Computed values

| formula | symmetry | case | measured | method | remark | specific surface energy [J m-2] |
|---|---|---|---|---|---|---|
| ordered In0.2Ga0.4Al0.4Sb(11-20) | R3m | 4.5 Å thick film | - | r²SCAN | doubtful: it includes the strain energy of another functional's geometry | 0.45 |
| ordered Ga0.5Al0.5N(110) | P4/mmm | 10.4 Å thick film | - | PBEsol | - | 1.24 |
| MgYTl(10-10) | P-62m | 13.1 Å thick film | - | PBE | - | 1.12 |
| WMo5(100) | P2/m | 5.4 Å thick film | - | EAM (force field) | - | 2.82 |
| MoPt | Pmma | (100) surface, 4.5 Å film | - | PBEsol | doubtful: it includes the strain energy of another functional's geometry | 2.72 |
| β-MoGe2(001) | - | 8.2 Å thick film | - | PBEsol | - | 1.70 |
| Pt2Si3(0001) | P63/mmc | 18.2 Å thick film | - | PET-MAD-S 1.6 (machine-learned potential) | - | 1.16 |
| Pb3SeTe2(11-20) | P-3m1 | 9.1 Å thick film | - | PET-MAD-S 1.6 (machine-learned potential) | - | 0.27 |
| hcp Pd(10-10) | P63/mmc | 18.8 Å thick film | Pd (fcc, Fm-3m): mean surface energy 2.1 J/m² | PW91 | doubtful: it includes the strain energy of another functional's geometry | 1.37 |
| ordered Hf1.5Ti0.5NbN3(100) | C2/m | 6.7 Å thick film | - | PBE | - | 1.37 |
| ramsdellite MnO2 | Pnma | (001) surface, 7.0 Å film | - | PBEsol | not the ground state | 0.72 |
| Co2Pt3Ni | C2/m | (100) surface, 6.5 Å film | - | EAM (force field) | - | 2.32 |
| Mg2BeCd2Te5(11-20) | R3m | 6.8 Å thick film | - | PET-OMat-S (machine-learned potential) | - | 0.23 |
| Cu2Sb-type Fe2As(100) | - | 3.7 Å thick film | - | MACE-MPA-0 (machine-learned potential) | - | 1.12 |
| HfZrCN(010) | P21/m | 8.1 Å thick film | - | PBEsol | - | 3.33 |
| FeCoNi(11-20) | P3m1 | 3.7 Å thick film | - | EAM (force field) | - | 2.06 |
| ordered CuCl0.5Br0.5(010) | Pmc21 | 13.2 Å thick film | - | PBEsol | - | -0.09 |
| bcc K(001) | - | 13.0 Å thick film | K (Im-3m): mean surface energy 0.12 J/m² | WC | doubtful: it includes the strain energy of another functional's geometry | 0.12 |
| Hf3CN2(001) | I4/mmm | 13.8 Å thick film | - | PBE | - | 1.24 |
| YScN2(010) | C2/m | 5.0 Å thick film | - | PBEsol | - | 2.74 |
| AgBiS2 | R-3m | (11-20) surface, 8.0 Å film | - | PBE | doubtful: it includes the strain energy of another functional's geometry | 0.31 |
| Ga2PAs | C2/m | (100) surface, 13.1 Å film | - | PBE+D3 | doubtful: it includes the strain energy of another functional's geometry | 1.15 |
| face-centered cubic Ru(311) | - | 13.5 Å thick film | - | LDA | - | 3.57 |
| face-centered cubic Sn(110) | - | 8.4 Å thick film | Sn (I41/amd): mean surface energy 0.68 J/m² (solid at melting point) | r²SCAN | - | 0.34 |
| TaAl | Cmmm | (010) surface, 10.5 Å film | - | PET-OMat-S (machine-learned potential) | - | 1.88 |
| Al3Ni2 | R-3m | (10-11) surface, 9.5 Å film | - | AM05 | - | 1.77 |
| monoclinic ZrO2(010) | - | 10.5 Å thick film | ZrO2 (monoclinic, P21/c): mean surface energy 1.9 J/m² (surface enthalpy, derived from experimental data) | rigid-ion Morse (force field) | - | 3.87 |
| Li2CuO2(010) | Immm | 3.7 Å thick film | - | MACE-MPA-0 (machine-learned potential) | - | 0.67 |
| B2 AlRu | Pm-3m | (110) surface, 6.3 Å film | - | BLYP | doubtful: it includes the strain energy of another functional's geometry | 1.49 |
| Cd2MnS3(010) | Imm2 | 6.0 Å thick film | - | PBE | doubtful: it includes the strain energy of another functional's geometry | 0.40 |
| Ba3GaN3(0001) | P63/m | 8.5 Å thick film | - | LAK | doubtful: it includes the strain energy of another functional's geometry | 0.41 |
| ScTaRu2Si2(100) | Pmn21 | 8.0 Å thick film | - | PBE | - | 2.37 |